Simulation summary

formula & symmetry & system & theory & remark & result \\
\hline
gaseous NiCl2(C2H4) & - & name: dichloro(ethylene)nickel & G0W0@ωB97X-D3(BJ)//ωB97X-D3(BJ) & not checked against measurements & electron binding energy of occupied level 7, numbered downward from the highest with degenerate levels taken together 11.6 eV; electron binding energy of occupied level 8, numbered downward from the highest with degenerate levels taken together 11.7 eV; electron binding energy of occupied level 9, numbered downward from the highest with degenerate levels taken together 11.9 eV; electron binding energy of occupied level 10, numbered downward from the highest with degenerate levels taken together 11.9 eV; electron binding energy of occupied level 11, numbered downward from the highest with degenerate levels taken together 12.0 eV; electron binding energy of occupied level 12, numbered downward from the highest with degenerate levels taken together 12.1 eV \\
α-Ga2O3 & R-3c, no. 167 & B_Ga, defect charge +4, B relaxes away from the ideal site & PBEsol (partly with r2SCAN force constants) + T-matrix & not checked against measurements; the defect's scattering is probably a little low; a charged defect's resonance can depend on the cell's size; rough, as an atom is too loosely held to be harmonic & lowest resonance frequency of phonon scattering from scattering phase shifts, sharp and broad resonances alike 1.5 THz \\
GaSb (F-43m) with S on 1.56% of the Sb sites (2.7×10²⁰ cm⁻³) & - & periodic array of neutral dopants, at the undoped r2SCAN+rVV10 lattice, no spin-orbit coupling & LAK on r2SCAN geometries & not checked against measurements & E_F − E_C (rigid-band approximation, undoped host at the same electron concentration) 0.349 eV; rigid-band density of states at the Fermi level of the undoped host at the same electron concentration 2e+21 per eV per cm³ \\
surface-hydroxylated m-HfO2(-111) (2.3 OH_t and 2.3 OH_br per nm²) & - & surface Hf atom (bonded to 6 O, and to N of the adsorbate; 1.8 Å below the adsorbate-free surface's top heavy atom; one of 2 alike) beside the adsorbed product of the step O-H* + Sb(NMe2)3 → O-Sb(NMe2)2* + HNMe2, coverage = 0.76/nm2 & r2SCAN on r2SCAN+rVV10 geometries & the product may have lower forms & ground-state QTAIM charge of Hf 2.65 e; CLS_max − CLS_min for Hf 4f7/2 over like atoms (initial state) 0.12 eV \\
HCHO* → HCO* + H* on ethylbenzene-precovered Mo(110) (1.7 molecules/nm²) & - & 1.75 nm² cell, PhEt: ethylbenzene & rev-vdW-DF2 & this method missed its lab check on clean surfaces' barriers; the search may have missed a lower arrangement of the layer; the clean surface's cell may differ in width & ΔE_TS relative to the clean surface (gas-phase reference for both) 0.00 eV \\
indium gallium oxide (amorphous, 2 In per 1 Ga) & - & O atom (bonded to 2 In and 1 Ga; 3.47 Å from the defect) at an O vacancy holding one H (charge +1; as H on metal; the missing O was bonded to 1 In and 2 Ga; nearest metals In at 1.6 Å, Ga at 1.9 Å, Ga at 3.2 Å, In at 3.2 Å and Ga at 3.3 Å) & HSE06 on r2SCAN geometries & such values missed their lab check; a learned potential made the glass; includes a lasting rearrangement of the glass & ¹⁷O C_Q 5.30 MHz \\
α-cristobalite SiO2(101) with 4.9 single silanols per nm², after adding 4.9 HCl per nm² & - & one impact of a neutral 50 eV Ar atom, incident along the normal, aimed at a point 0.1 Å from the highest Si atom, on a line that passes 1.42 Å from Cl 2.3 Å above the top and 0.07 Å from H 0.8 Å above the top, slab at 0 K & r2SCAN molecular dynamics & one trajectory, not a mean & largest kinetic energy acquired by a recoiling O atom of the target 6.08 eV; largest kinetic energy acquired by a recoiling H atom of the target 1.24 eV; largest kinetic energy acquired by a recoiling Cl atom of the target 10.28 eV \\
Si–Si bond rupture on H₂O attack in aqueous medium (silicon represented by the cluster Si(SiH3)(OH)2–SiH3) & - & associative reaction in pure water with 4 more waters included explicitly, alternative to the lowest route found & ωB97M-V/C-PCM//B3LYP-D4 & this method missed its lab check & activation free energy at 25 °C (largest rise from the reactants or any earlier minimum) 98.2 kJ mol⁻¹ \\
Si(100)-(2×1):H with H–Si–Si–H dimers & - & reacted MoOCl4 (split into Cl4Mo (on H) and O (on Si)), coverage = 0.85/nm2 & r2SCAN on r2SCAN+rVV10 geometries & other products may be lower & ΔVL on adsorption with respect to the adsorbate-free substrate 0.78 eV \\
short-circuited Pt(111)/Hf0.5Zr0.5O2(111)/Pt(111) capacitor with the film in the ferroelectric Pca2_1 phase & - & 6 cation planes thick, ordered alloy, fcc Pt strained to fit the film, abrupt single-domain model, polarization counted from cubic fluorite, with 1/2 O removed and 1/2 N added for each outermost cation at its top interface & RPBE on r2SCAN+rVV10 geometries & not checked against measurements; an electrode reconstructed & up-minus-down polarization difference in n-type SBH, averaged over both electrodes 0.09 eV \\
gaseous Ti(SH) & - & name: (sulfanyl)titanium & binary-encounter-Bethe (BEB) theory on G0W0 levels//ωB97X-D3(BJ) & not checked against measurements & total electron-impact ionization cross section at 50 eV 9.94 Å²; total electron-impact ionization cross section at 70 eV 9.90 Å²; total electron-impact ionization cross section at 100 eV 9.26 Å²; total electron-impact ionization cross section at 200 eV 7.04 Å²; total electron-impact ionization cross section at 500 eV 4.04 Å²; total electron-impact ionization cross section at 1000 eV 2.43 Å² \\
TaC/ZnO/TaC stack in short circuit ((0001)-oriented wurtzite film, C-terminated (111) electrodes) & - & single-domain film of 8 cation layers, sharp interfaces, rocksalt TaC electrodes strained to the film lattice & r2SCAN+rVV10 & the same calculation in HSE06 missed its lab check; carriers spilled into the film in r2SCAN+rVV10, so barriers and fields reflect a pinned band edge, not the interface & φ_Bn at the interface where P points from the electrode into the film -1.26 eV; electron Schottky barrier height with polarization pointing toward the interface 0.62 eV; hole injection barrier at the electrode from which the polarization points away 2.43 eV; Φ_p (P pointing toward the interface) 0.56 eV \\
slab of Ge(111) whose top-layer atoms are each capped with one H & - & etch step (*Ge)3Ge• + BCl3(g) → (*Ge)3GeCl + BCl2(g) (the dangling bond taking Cl from BCl3), 1.25 nm² supercell & rev-vdW-DF2//r2SCAN+rVV10 & not checked against measurements; a state is metallic, and so sensitive to the k-mesh & energy of adsorption before reaction (negative = favourable) -0.84 eV \\
Ru & P6_3/mmc, no. 194 & substitutional Al-P pair (both on Ru sites), cell with 96 lattice sites, actual separation 4.25 Å, nominal site separation 4.27 Å, 3 mutual host neighbours & DFT-r2SCAN & this method missed its lab check on indium's pairs in Cu and Ag; the interaction reaches far, so further shells and periodic images may matter & binding energy (positive for attraction) -0.299 eV \\
amorphous In-Zn oxide (In:Zn = 2:1) & - & Zn atom (bonded to 5 O; 3.78 Å from the defect) at an O vacancy holding one H (charge -1; as H on metal; the missing O was bonded to 2 In and 2 Zn; nearest metals Zn at 2.1 Å, Zn at 2.2 Å, In at 2.5 Å, In at 2.5 Å and In at 3.2 Å) & DFT-r2SCAN & not checked against measurements; a learned potential made the glass; the structure isn't a minimum in HSE06; it may ionize in a larger cell; metals trap two of the electrons, and in HSE06 such forms are almost never as stable as charge +1; includes a lasting rearrangement of the glass; without the cell's charged background, about 0.2 eV higher per unit of positive charge; with the core hole its sign may differ & initial-state Zn 1s core-level binding energy shift relative to the Zn average in the defect-free film 0.15 eV; initial-state zinc 1s core-electron binding energy minus that of the same atom without the defect 0.05 eV \\
ordered AlSb0.5As0.5 & P-4m2, no. 115 & C_Sb, ordered phase of the alloy & r2SCAN+rVV10 & - & Bader charge on C for defect charge state q = -1 -2.91 e \\
a 3-atom Ru cluster on 4H-SiC(0001), with one H on each top Si atom & - & lowest form found, including any reaction with the surface & r2SCAN+rVV10 & this method missed its lab check; it reacts with the surface, and a lower structure may well be missing & energy gain per atom on clustering of isolated adatoms (positive if clustering is favourable) 0.65 eV \\
θ-Al2O3 & - & H_i, spin magnetic moments of 1 and 0 μB in charge states 0 and -1, respectively & DFT-r2SCAN & one charge is never the lowest (negative U); such values missed their lab check & Franck–Condon relaxation energy in charge state 0 after a vertical transition from charge state -1 1.95 eV; HR factor, q = 0, starting at the q = -1 geometry 25; effective phonon energy ħΩ in charge state 0, along the 0/-1 configuration coordinate 73 meV; Franck–Condon relaxation energy in charge state -1 after a vertical transition from charge state 0 2.67 eV; HR factor, q = -1, starting at the q = 0 geometry 30; effective phonon energy ħΩ in charge state -1, along the 0/-1 configuration coordinate 88 meV \\
Cu(CF2C(O)CHC(CF3)O)(hfac) adsorbed on Al/Cu-terminated η2-CuAl(001) (axes b < c < a) & - & hfac: hexafluoroacetylacetonate & rev-vdW-DF2 & this method missed its lab check; some starts fell apart, so it may be short-lived & ΔE_form, energy zero set by solid Cu and H2O, CH4, HF and H2 gases 14.97 eV \\
Zn4SeS3 & P-43m & Si on Zn's site, an ordered alloy & DFT-r2SCAN & - & Bader charge on Si for defect charge state q = +2 2.56 e; Bader charge on Si for defect charge state q = 0 0.96 e \\
InAl3P4 & P-43m & interstitial Ni, an ordered alloy & r2SCAN with HSE06 band edges & a lower state may be missing & zero-phonon line energy E_ZPL for capture of an electron by the defect with charge +1 1.58 eV; relaxation energy for electron capture in charge state +1 0.15 eV; avg. phonon energy (e⁻ capture at q = +1) 37 meV; lower bound on the electron–phonon coupling strength (Huang–Rhys S) for electron capture at defect charge +1 4.1; classical activation energy for non-radiative electron capture by a centre of charge +1 3.34 eV; PL band width W(300 K) for electron capture by the +1 state 0.23 eV \\
bimolecular gas-phase exchange RuOF4 + SiH2Cl2 → RuH(O)F3 + SiHCl2F & - & - & transition-state theory with Eckart tunneling on ωB97M-V//ωB97X-D3(BJ) & not checked against measurements & log₁₀ of the second-order rate constant (cm³ molecule⁻¹ s⁻¹) in the infinite-pressure limit at 100 °C -22.1; log₁₀ of the second-order rate constant (cm³ molecule⁻¹ s⁻¹) in the infinite-pressure limit at 200 °C -20.5; log₁₀ of the second-order rate constant (cm³ molecule⁻¹ s⁻¹) in the infinite-pressure limit at 300 °C -19.5; log₁₀ of the second-order rate constant (cm³ molecule⁻¹ s⁻¹) in the infinite-pressure limit at 400 °C -18.8 \\
the gas-phase protolysis Ti(CH3)2Cp2 + HCl → Ti(CH3)2CpCl + CpH & - & - & transition-state theory with Eckart tunneling on r2SCAN-D4//ωB97X-D3(BJ) & the same calculation in ωB97M-V missed its lab check on rates; a lower saddle may exist & log₁₀ of the second-order rate constant (cm³ molecule⁻¹ s⁻¹) in the infinite-pressure limit at 100 °C -30.0; log₁₀ of the second-order rate constant (cm³ molecule⁻¹ s⁻¹) in the infinite-pressure limit at 200 °C -26.4; log₁₀ of the second-order rate constant (cm³ molecule⁻¹ s⁻¹) in the infinite-pressure limit at 300 °C -24.0; log₁₀ of the second-order rate constant (cm³ molecule⁻¹ s⁻¹) in the infinite-pressure limit at 400 °C -22.3 \\
Ni3Si & Pm-3m & Rh on Si's site, rich limits set by the pure elements or spontaneous vacancies, ignoring other compounds & optB86b-vdW on r2SCAN geometries & not checked against measurements & dissolution energy of Rh from bulk Rh (Ni-rich) 1.12 eV; dissolution energy of Rh from bulk Rh (Si-rich) 2.92 eV \\
the gas-phase protolysis Ta(CH3)(OH)2Cl2 + H2O → Ta(OH)3Cl2 + CH4 & - & - & transition-state theory with Eckart tunneling on ωB97M-V//ωB97X-D3(BJ) & this method missed its lab check on rates & log₁₀ of the second-order rate constant (cm³ molecule⁻¹ s⁻¹) in the infinite-pressure limit at 100 °C -16.2; log₁₀ of the second-order rate constant (cm³ molecule⁻¹ s⁻¹) in the infinite-pressure limit at 200 °C -15.7; log₁₀ of the second-order rate constant (cm³ molecule⁻¹ s⁻¹) in the infinite-pressure limit at 300 °C -15.4; log₁₀ of the second-order rate constant (cm³ molecule⁻¹ s⁻¹) in the infinite-pressure limit at 400 °C -15.1 \\
amorphous In-Ga-Zn oxide (In:Ga:Zn = 1:1:4) & - & Zn atom (bonded to 4 O; 3.07 Å from the defect) at interstitial H (charge +1; as a hydroxyl; nearest metals Zn at 2.3 Å, Ga at 2.4 Å, Zn at 2.5 Å, Ga at 2.6 Å and Zn at 3.1 Å) & LAK on r2SCAN geometries & such values missed their lab check; a learned potential made the glass; includes a lasting rearrangement of the glass & ⁶⁷Zn C_Q -11.2 MHz \\
monoclinic ZrO2(-111) hydroxylated to 4.5 bridged OH groups/nm² & - & surface Zr atom (bonded to 6 O, and to Cl of the adsorbate; 1.6 Å below the adsorbate-free surface's top heavy atom) beside the adsorbed product of the step O-H* + O-HfCl3* → (O)2HfCl2* + HCl (earlier: HfCl4 binds at O-H and loses Cl as HCl), coverage = 0.75/nm2 & r2SCAN ΔSCF on r2SCAN+rVV10 geometries & its lab check passed, but had no case like this; its calibration, in a metal, may not carry over; the product may have lower forms; less sure for a transition metal in a compound & Zr 3d5/2 binding energy (referenced to the vacuum level of the adsorbate-free surface, calibrated to one measured line) 185.83 eV \\
Ga vacancy with added 2 H near the interface of Al2SiO5 on GaN(0001) & - & distance from interface 1 3.5 Å, within GaN, (0001) Ga-face in contact with Al2SiO5 & TASK & one site in one model; shallow levels aren't counted; includes a wider rearrangement of the stack & preferred charge state in the p-type limit (Fermi level at the GaN VBM) 4 e; favored charge state under n-type-limit conditions, E_F = E_C of GaN -1 e \\
O diffusion along the coincidence interface of Ir(111) with N-terminated WC-type TaN(0001) & - & domain-matched at 16:13 surface unit cells, 13.9° twist, TaN carrying strains of 2.7% and 2.7% & DFT-r2SCAN & this method missed its lab check; an idealized interface & relative energy of substitutional O, referenced to the most stable O state there 0.60 eV \\
protonolysis reaction W(CH3O)3Cl2(g) + CH3OH(g) → W(CH3O)4Cl(g) + HCl(g) & - & - & ωB97M-V//ωB97X-D3(BJ) & this method missed its lab check on transition metals' reaction enthalpies; strong spin-orbit coupling is left out & ΔH_rxn at 298 K 15.0 kJ mol⁻¹; Gibbs free energy of the products relative to the reactants at 100 °C and 1 bar 22.7 kJ mol⁻¹; Gibbs free energy of the products relative to the reactants at 200 °C and 1 bar 25.2 kJ mol⁻¹; Gibbs free energy of the products relative to the reactants at 300 °C and 1 bar 27.6 kJ mol⁻¹; Gibbs free energy of the products relative to the reactants at 400 °C and 1 bar 30.1 kJ mol⁻¹ \\
β-Si3N4(0001) surface terminated with 6.0 NH2 and 6.0 NH per nm² & - & band of the antisymmetric Si-N stretch of N bonded to Hf and three Si (mixed with the Si-N stretch of NH bonded to Hf and Si; the lower in wavenumber of 2 such; one mode per cell) at the reacting site after the step N-Hf(NH2)(NMe2)2* + NH3 → N-Hf(NH2)2(NMe2)* + HNMe2 (earlier: Hf(NMe2)4 binds at N-H and loses NMe2 as HNMe2, then NH3 replaces the grafted group's NMe2 with NH2, releasing HNMe2), 1.5 nm² supercell & DFT-PBEsol & another conformer than in r2SCAN+rVV10; the product may have lower forms & average length of the bonds undergoing the stretching vibration 1.744 Å \\
MgO(100) slab, bare before O was replaced by 2 F at 0.7 per nm² & - & recoil ejection of F from the surface, PKA: F with 5 F–Mg bonds to the surface, depth from topmost atom: 1.86 Å, direction: outward normal, cell: 1.41 nm², temperature: 0 K & RPBE on r2SCAN geometries & not checked against measurements & energy required to fully detach neutral F without re-optimisation of any atomic positions 6.74 eV \\